With WC, we obtain for the (010) surface of HfVSi4 (Amm2) (5.4 Å film) an electron work function of 4.60 eV. With DFT-PBEsol, we obtain for the (010) marcasite NaO2 surface (5.6 Å film) an electron work function of 4.83 eV. With DFT-PBE, we obtain for a (001)-oriented slab of Pt1 Zr1 (about 8 Å thick, with Ni for the outermost Pt) an electron work function of 3.81 eV. Calculations on the (110) C1 N1 Ti2 surface (P4/mmm, no. 123) (4.2 Å film) with DFT (LDA) yield an electron work function of 3.65 eV. Calculations on the (100) Cu2 Sb2 Sr1 surface (P4/nmm, no. 129) (6.8 Å film) with DFT-r2SCAN yield an electron work function of 4.16 eV. Calculations on the (010) Al1 Ge1 Y1 surface (Cmcm, no. 63) (15.5 Å film) with DFT-PBEsol yield an electron work function of 2.60 eV. With DFT-PBE, we obtain for a neutral N monovacancy in a sheet of Al1 N1 (32-atom cell) an electron work function of 2.64 eV. With DFT-PBE, we obtain for the (100) surface of AuCuAl4 (I422) (6.1 Å film) an electron work function of 4.54 eV. Calculations on P at the Se position in a sheet of Mo1 Se2 (12.5% P) with PW91 (remark: doubtful) yield an electron work function of 5.42 eV. Calculations on a (100) film of GeTe (about 12 Å thick, with Pb for the outermost Ge) with DFT-PBEsol yield an electron work function of 5.27 eV. Calculations on the (100) surface of SrAu2As2 (P4/nmm) (6.8 Å film) with revPBE+D3(BJ) yield an electron work function of 4.09 eV. Calculations on the (111) L12 LiAu3 surface (9.2 Å film) with DFT-PBE yield an electron work function of 4.57 eV. With DFT-r2SCAN, we obtain for a neutral Nb monovacancy in a sheet of Nb1 S2 (36-atom cell) an electron work function of 6.24 eV. Calculations on the (100) Ge2 Mo1 Si2 Ti1 surface (C2, no. 5) (4.2 Å film) with DFT-PBEsol yield an electron work function of 4.63 eV. With DFT-PBE, we obtain for the (110) surface of MnFeNi2 (Pmmm) (8.3 Å film) an electron work function of 4.61 eV. With DFT-PBEsol, we obtain for the (100) Pt1 Ru3 surface (Imm2, no. 44) (6.8 Å film) an electron work function of 4.91 eV.